| formula | case | method | remark | result |
|---|---|---|---|---|
| gaseous CrBr3⁺ | triplet, cation of: chromium tribromide | ωB97X-D3(BJ) | a ground state's spin is unsure | Hirshfeld charge on the Cr atom 0.61 e; least positive Hirshfeld charge on one Br atom 0.11 e; most positive Hirshfeld charge on one Br atom 0.17 e; Hirshfeld spin population on the Cr atom 2.38; lowest Hirshfeld spin population on one Br atom -0.23; highest Hirshfeld spin population on one Br atom -0.08 |
| gaseous CrMe2 | name: dimethylchromium | ωB97X-D3(BJ) | - | Hirshfeld charge on the Cr atom 0.51 e; Hirshfeld charge on each methyl ligand -0.25 e; Hirshfeld spin population on the Cr atom 4.01; Hirshfeld spin population on each methyl ligand -0.01 |
| gaseous CrCl3⁻ | quintet, anion of: chromium trichloride | ωB97X-D3(BJ) | - | Hirshfeld charge on the Cr atom 0.33 e; least positive Hirshfeld charge on one Cl atom -0.45 e; most positive Hirshfeld charge on one Cl atom -0.44 e; Hirshfeld spin population on the Cr atom 3.77; Hirshfeld spin population on each Cl atom 0.08 |
| gaseous Cr(CO)3⁻ | sextet, anion of: tricarbonylchromium | ωB97X-D3(BJ) | a ground state's spin is unsure | Hirshfeld charge on the Cr atom 0.02 e; least positive Hirshfeld charge on one carbonyl ligand -0.35 e; most positive Hirshfeld charge on one carbonyl ligand -0.33 e; Hirshfeld spin population on the Cr atom 3.70; lowest Hirshfeld spin population on one carbonyl ligand 0.17; highest Hirshfeld spin population on one carbonyl ligand 0.56 |
| gaseous CrOCl4⁺ | doublet, rearranged, cation of: tetrachlorooxochromium | ωB97X-D3(BJ) | - | Hirshfeld charge on the Cr atom 0.68 e; Hirshfeld charge on the O atom -0.13 e; least positive Hirshfeld charge on one Cl atom -0.01 e; most positive Hirshfeld charge on one Cl atom 0.25 e; Hirshfeld spin population on the Cr atom 0.98; Hirshfeld spin population on the O atom -0.16 |
| gaseous Cr(OH) | name: hydroxochromium | ωB97X-D3(BJ) | - | Hirshfeld charge on the Cr atom 0.34 e; Hirshfeld charge on the hydroxo ligand -0.34 e; Hirshfeld spin population on the Cr atom 4.92; Hirshfeld spin population on the hydroxo ligand 0.07 |
| gaseous CrO2HEt⁺ | doublet, rearranged, cation of: ethylhydridodioxochromium | ωB97X-D3(BJ) | - | Hirshfeld charge on the Cr atom 0.86 e; least positive Hirshfeld charge on one O atom -0.29 e; most positive Hirshfeld charge on one O atom -0.18 e; Hirshfeld spin population on the Cr atom 1.18; lowest Hirshfeld spin population on one O atom -0.13; highest Hirshfeld spin population on one O atom 0.01 |
| gaseous CrF⁺ | quintet, cation of: chromium monofluoride | ωB97X-D3(BJ) | - | Hirshfeld charge on the Cr atom 1.25 e; Hirshfeld charge on the F atom -0.25 e; Hirshfeld spin population on the Cr atom 3.91; Hirshfeld spin population on the F atom 0.09 |